Simulation summary

NbCoRuPt (Pmmm), (111) surface, ending in NbCoRuPt over NbCoRuPt by r2SCAN => direction-averaged surface stress (tensile positive) 2.3 N/m
(010)-oriented monoclinic Ag3In2(PO4)3 surface (C2/c), outermost layer half a layer of Ag4O4, subsurface 2 O by r2SCAN => direction-averaged surface stress (tensile positive) 0.8 N/m
(10-11)-oriented hexagonal Zr5AlSb3 surface (P6_3/mcm), outermost layer half a layer of Al, subsurface Zr by r2SCAN => direction-averaged surface stress (tensile positive) 1.8 N/m
(111)-oriented modified-fluorite ruthenium dioxide surface, outermost layer 3 O, subsurface O by r2SCAN => direction-averaged surface stress (tensile positive) 1.3 N/m
(20-1)-oriented monoclinic Y6C2PSe3 surface (C2/m), outermost layer half a layer of Se, subsurface 2 Y by r2SCAN => direction-averaged surface stress (tensile positive) 0.4 N/m
(010)-oriented monoclinic CuInSeS surface (Cc), outermost layer CuS, subsurface In by r2SCAN => direction-averaged surface stress (tensile positive) 0.1 N/m
(010)-oriented monoclinic IrBi2 surface (P2_1/c), outermost layer Bi, subsurface Ir by r2SCAN+rVV10 => direction-averaged surface stress (tensile positive) 0.5 N/m
CsCd4As3 (P4/mmm), (101) surface, ending in half a plane of Cs over Cd by r2SCAN+rVV10 => direction-averaged surface stress (tensile positive) -0.1 N/m
(010)-oriented monoclinic Cs3AlGe2O7 surface (C2/c), outermost layer 2 Cs, subsurface O by r2SCAN => direction-averaged surface stress (tensile positive) 0.3 N/m
(010)-oriented ζ-Fe2N-type divanadium carbide surface, outermost layer V2C, subsurface V2C by r2SCAN => direction-averaged surface stress (tensile positive) 1.0 N/m
K2CuF4 (Cmce), (110) surface, ending in F over KF by r2SCAN => direction-averaged surface stress (tensile positive) 0.1 N/m
(001)-oriented tetragonal YCo2B2 surface (I4/mmm), outermost layer half a layer of Y, subsurface B by r2SCAN => direction-averaged surface stress (tensile positive) 1.1 N/m
NbIrGe (Pnma), (001) surface, ending in Nb over Ge by r2SCAN => direction-averaged surface stress (tensile positive) 4.7 N/m
(010)-oriented orthorhombic ScNiGa2 surface (Cmcm), outermost layer Sc, subsurface 2 Ga by r2SCAN => direction-averaged surface stress (tensile positive) 0.5 N/m
(111)-oriented orthorhombic CsCdAuS2 surface (Cmme), outermost layer half a layer of Cs, subsurface half a layer of Au, half a layer of Cs and Cd by r2SCAN+rVV10 => direction-averaged surface stress (tensile positive) 0.2 N/m
La2Y3Pd2 (C2/m), (001) surface, ending in half a plane of Y over La by r2SCAN => direction-averaged surface stress (tensile positive) 0.9 N/m
(103)-oriented tetragonal distrontium iridium tetroxide surface (I4/mmm), outermost layer half a layer of O, subsurface Sr by r2SCAN => direction-averaged surface stress (tensile positive) 0.1 N/m
(10-10)-oriented trigonal indium(III) selenide surface (P-3m1), outermost layer Se (out of InSe), subsurface In (out of InSe) and Se by r2SCAN+rVV10 => direction-averaged surface stress (tensile positive) 0.1 N/m
(100)-oriented orthorhombic ordered Mg0.4Cd0.2Zn0.4Se surface (Imm2), outermost layer Mg2CdZn2Se5, subsurface Mg2CdZn2Se5 by r2SCAN+rVV10 => direction-averaged surface stress (tensile positive) 0.2 N/m
Ti2Sn (P63/mmc), (10-10) surface, ending in TiSn over 2 Ti by r2SCAN => direction-averaged surface stress (tensile positive) 2.7 N/m
(211)-oriented tetragonal BaNi2P4 surface, outermost layer NiP, subsurface BaP2 by r2SCAN => direction-averaged surface stress (tensile positive) -0.4 N/m
Ag2SnGeS4 (Pmn21), (120) surface, ending in Sn over AgS2 and S by r2SCAN => direction-averaged surface stress (tensile positive) 0.4 N/m
(20-1)-oriented monoclinic MoMn2P12 surface (C2/c), outermost layer P, subsurface P, P and P by r2SCAN => direction-averaged surface stress (tensile positive) 1.2 N/m
BiGe4Te5 (Immm), (001) surface, ending in half a plane of BiTe over Ge by r2SCAN+rVV10 => direction-averaged surface stress (tensile positive) 0.2 N/m